Simulation summary

reaction SiH3N(CH3)2* → SiH2N(CH3)2* + H* on Ru/Si-terminated CsCl-type RuSi(110) precovered with 12.3 F per nm², 0.97 nm² cell by RPBE//rev-vdW-DF2 (remark: the surface itself rearranges; the layer rearranges into a lower form than its reference; an adsorbed state may be short-lived; it may split as it lands; the layer has a lower arrangement that the search missed; counts from the reactant's rearranged layer; may include a further rebuilding of the surface) → activation barrier from the adsorbed reactant 0.49 eV
Si(001)-(2×1):Cl surface, band of the antisymmetric Ge-H stretch of GeH3 bonded to Ge (2 modes per cell) at the reacting site after the step GeH4(g) + Cl* → GeH3* + HCl(g) (at a surface Ge atom next to Si), 2.4 nm² cell by r²SCAN+rVV10 (remark: not checked against measurements; the product may have lower forms) → infrared intensity (per cell, field normal to the surface) 0.8 km/mol